Simulation summary

r²SCAN on an unrelaxed geometry taken from a crystal run on gaseous Fe(C8H7F3NOS)2 (C8H7F3NOS has SMILES Cc1nc(C=C([O-])C(F)(F)F)sc1C), from the crystal with space group C2/c, 4 formula units per primitive cell finished: energy of the S = 1 state relative to the S = 2 state = 96 kJ mol⁻¹, energy of the S = 0 state relative to the S = 2 state = 191 kJ mol⁻¹